Simulation summary

[DFT (r2SCAN)] CsAgCdTe2 [I-4m2], Zn atom occupying a Cd lattice site (Zn_Cd), 1 in every 5 substituted: substitution energy = 0.19 eV
[DFT (LDA)] RhCu8 [I4/mmm], (110) surface, 5.4 Å film (remark: doubtful: it includes the strain energy of another functional's geometry): surface energy = 2.23 J/m2
[vdW-DF2] Y4RuPt3 [P4/mmm], neutral Pt-site vacancy (V_Pt) (site 1 of 2), 32-atom supercell: density of states within about 0.4 eV of the Fermi level = 0.497 states/eV per atom
[DFT (LDA)] Ta2NbRu2Cu [P4mm], (110) facet, d_slab = 6.4 Å (remark: doubtful: it includes the strain energy of another functional's geometry): surface energy = 2.66 J/m2
[DD-r2SCANH] CdB2GeO6 [R-3], Zn atom occupying a Cd lattice site (Zn_Cd), 1 in every 4 substituted: calculated widest gap near the Fermi level = 7.190 eV, calculated gap between filled and empty levels = 7.190 eV
[optB88-vdW] Ni3InSnSe2 [R-3m], neutral Sn-site vacancy (V_Sn), 28-atom simulation cell, with respect to the elemental phases (remark: doubtful: it includes the strain energy of another functional's geometry): defect formation energy = 1.38 eV
[DFT (r2SCAN)] Rb2TiF5 [Immm], (100) facet, d_slab = 10.0 Å: net moment = 0.12 μB/atom
[DFT (r2SCAN)] VHfTaC3 [P3m1], neutral Hf vacancy, 24-atom cell: density of states within about 0.4 eV of the Fermi level = 0.328 states/eV per atom
[DFT (r2SCAN)] ZrV7C4S4 [P-3m1], intermediate pair: shortest distance between the two Zr atoms = 4.391 Å
[r2SCAN+rVV10] Sn4SO2Se3Te2 [Pm]: volume = 26.3 Å³/atom
[DFT (r2SCAN)] Pd3NiZn2 [Cmmm] (remark: doubtful; without LO-TO splitting): top optical phonon = 227 cm-1
[hybrid DFT (HSE06)] orthorhombic platinum silicide [Pnma], Pb atom occupying a Si lattice site (Pb_Si), 12.5% Pb-doped: density of states within about 0.4 eV of the Fermi level = 0.204 states/eV per atom
[AM05] Al6As5Se [C2/m]: density of states within about 0.4 eV of the Fermi level = 0.285 states/eV per atom
[DFT (PBEsol)] HfTi2MoN4 [P2/m]: energy of formation = -1.55 eV/atom
[r2SCAN+D3(BJ)] γ-gallium selenide [R3m], Co atom occupying a Se lattice site (Co_Se) (site 2 of 2), 1 in every 14 substituted: lattice constant a = 3.733 Å, lattice constant c = 23.19 Å, mean distance from the doped site to its 3 nearest neighbours = 2.426 Å, change in volume per atom = -4.929 %
[DFT (r2SCAN)] Rb2Li4Ac2BiSb3 [Cm]: transverse speed of sound in a polycrystal = 1.958 km/s, elastic Debye temperature = 201.0 K
[HISS] In3Al2P2As3 [Imm2], (100) facet, d_slab = 4.1 Å: ionization energy = 5.96 eV
[DFT (PBEsol)] In3Ga2Al3P8 [Pm] (remark: doubtful): mean electronic relative permittivity = 9.866, long-wavelength refractive index (mean over directions) = 3.141
[PBEsol+DMFT] Ag2Cr2SnS6 [C2/m]: largest lasting moment of a d shell in the paramagnet = 3.110 μB, largest instantaneous moment of a d shell = 3.323 μB
[hybrid DFT (HSE06)] magnesium orthosilicate [Fddd], (010) facet, d_slab = 4.7 Å: mean distance to the nearest neighbour = 1.726 Å, distance between the film's outermost nuclei = 4.136 Å, shortest distance between two atoms = 1.592 Å
[optPBE-vdW] Y4ON [F222]: calculated band gap = 0.00 eV
[HSEsol] TiNb5W2Co4 [I4/mmm]: calculated band gap = 0.00 eV
[DFT (r2SCAN)] ScHfN [P3m1], neutral Hf-on-Sc antisite, 27-atom cell: density of states within about 0.4 eV of the Fermi level = 0.659 states/eV per atom
[hybrid DFT (HSE06)] LaInO3 [P63/mmc]: calculated band gap = 3.67 eV
[r2SCAN+SOC] Au5Ag2In3 [C2/c], (001) facet, d_slab = 7.7 Å (remark: doubtful: it includes the strain energy of another functional's geometry): surface energy = 0.81 J/m2
[WC] magnesium hafnate [R-3], (10-11) facet, d_slab = 8.7 Å: ionization energy = 6.18 eV
[DFT (PBEsol)] PtCu4 [I4/m], (001) facet, d_slab = 5.5 Å (remark: doubtful: the k-mesh, or the interpolation on it, may be too coarse): work function = 5.04 eV
[DFT (r2SCAN)] CaAg6Al6 [C2/m], neutral Ca-on-Ag antisite (site 1 of 3), 26-atom cell: mean outward shift of the defect site's first shell of neighbours = 0.082 Å, largest shift of a host atom = 0.747 Å
[r2SCAN+rVV10] GaBNP [P3m1], neutral Ga interstitial, 36-atom cell: calculated gap between filled and empty levels = 0.000 eV
[DFT (PBEsol)] LaNi2Al3 [P6/mmm], neutral Ni-site vacancy (V_Ni), 54-atom supercell: density of states within about 0.4 eV of the Fermi level = 0.635 states/eV per atom
[hybrid DFT (HSE06)] Rb2TeN2 [C2/c], Si atom occupying a N lattice site (Si_N), 1 in every 12 substituted: calculated gap between filled and empty levels = 1.299 eV, net spin moment of the cell = 1 μB, largest spin moment on one atom = 0.232 μB
[HSE03] indium(III) sulfide [Cc]: median energy of the optical transitions = 6.360 eV